Within HSE06 ΔSCF on r2SCAN+rVV10 geometries, a surface O atom (bonded to H and 2 La; 0.2 Å above the adsorbate-free surface's top heavy atom) beside reacted XeF2 (split into Xe (with no bond to the surface) and 2 × F (on La)) on (0001) face of hexagonal-phase La2O3 after hydroxylation, with OH at an areal density of 10.0 nm⁻² (coverage 0.83 per nm²) (remark: its lab check passed, but had no case like this; one of several forms of this termination; the surface is metastable, as it has a lower form; other products may be lower; a little less sure, as it converged slowly) is found to have an O 1s BE (vs. E_vac of the adsorbate-free surface, one-point calibration to experiment) of 534.04 eV. Within HSE06 ΔSCF on r2SCAN+rVV10 geometries, an O atom (bonded to O and 3 Hf of the surface) of adsorbed atomic O on fluorinated monoclinic HfO2(-111), with 18.3 F per nm² (coverage 0.76 per nm²) (remark: its lab check passed, but had no case like this; the surface is metastable, as it has a lower form; a bond of the surface opens; less sure, as electrons probably drifted into a level that the hole pulls down) is found to have an O 1s BE (vs. E_vac of the adsorbate-free surface, one-point calibration to experiment) of 540.68 eV and an EB(O 1s) − EB(substrate O 1s) of 2.73 eV. An O atom (bonded to C, and to Ga of the surface) of intact adsorbed acetic acid on clean (110)-oriented In0.5Ga0.5As surface (coverage 0.69 per nm²) was studied in HSE06 ΔSCF on r2SCAN+rVV10 geometries (remark: its lab check passed, but had no case like this; the alloy is an ordered stand-in; less sure, as electrons probably drifted into a level that the hole pulls down), where its O 1s BE (vs. E_vac of the adsorbate-free surface, one-point calibration to experiment) equals 537.69 eV. A surface O atom (bonded to Si, and to B of the adsorbate; 0.1 Å below the adsorbate-free surface's top heavy atom; one of 2 alike) beside the adsorbed product of the step O-H* + O-BCl2* → (O)2BCl* + HCl (earlier: BCl3 binds at O-H and loses Cl as HCl) on α-cristobalite SiO2(101) surface with 4.9 single silanol groups per nm² (coverage 0.61 per nm²) was studied in r2SCAN ΔSCF on r2SCAN+rVV10 geometries (remark: its lab check passed, but had no case like this; the product may have lower forms), where its O 1s BE (vs. E_vac of the adsorbate-free surface, one-point calibration to experiment) equals 538.41 eV, its EB(O 1s) − EB(substrate O 1s) equals 0.44 eV, its initial-state contribution to the substrate-referenced oxygen 1s binding-energy shift equals 0.31 eV and its final-state (screening) contribution to the O 1s binding energy shift from the substrate line equals 0.13 eV.